formula & case & method & remark & induced out-of-plane polarisation at a field of 1 MV/cm, in the softer sense [μC cm⁻²] & stored energy density U (E = 1 MV/cm, out of plane, softer polarity) [J/cm³] \\
\hline
RP-structured Ca4Ti3O10 & (001) film at +2% biaxial strain, space group Pc, the ideal Ruddlesden-Popper cell's axes a ≤ b, single domain at 0 K and fixed strain & PBEsol & the same calculation in r2SCAN+rVV10 missed its lab check; the Ruddlesden-Popper cell can't hold tilts that may lower it; the cell is polar, so this may be a frozen ferroelectric's response; r2SCAN+rVV10 missed a lab check of how strain shifts anatase's soft mode & 2.67 & 1.34 \\